Calculated properties

With OFR2, we obtain for AgAl2Te3I in Cm (remark: doubtful) a directionally averaged hole effective mass (harmonic mean) of 0.626 m_0. Calculations on KNaCdSnS4 in I-4 with DFT-PBEsol yield a directionally averaged hole effective mass (harmonic mean) of 0.836 m_0, a Hill-averaged shear modulus GH of 9.95 GPa, a modulus of elasticity (Hill average) of 26.51 GPa, a c11 of 64.53 GPa, a c12 of 27.02 GPa and a c13 of 20.88 GPa. With DFT-PBEsol, we obtain for Cs₂KZrOBr₅ in I4mm, #107 (remark: doubtful) a directionally averaged hole effective mass (harmonic mean) of 1.230 m_0. With WC, we obtain for Li₃BiS₄ in I-42m, #121 a directionally averaged hole effective mass (harmonic mean) of 0.576 m_0 and a highest Gamma-point phonon wavenumber of the calculated cell of 426.0 cm^-1. With TASK, we obtain for In₄Al₂PAs₅ in P3m1, #156 a directionally averaged hole effective mass (harmonic mean) of 0.234 m_0. Calculations on Li4AgCl5 in R3m with TASK yield a directionally averaged hole effective mass (harmonic mean) of 3.559 m_0. With WC, we obtain for CaPtH₂ in R-3m, #166 a directionally averaged hole effective mass (harmonic mean) of 0.268 m_0. With DFT-PBEsol, we obtain for AgSb₃O₆ in P2/m, #10 (remark: doubtful) a directionally averaged hole effective mass (harmonic mean) of 1.212 m_0.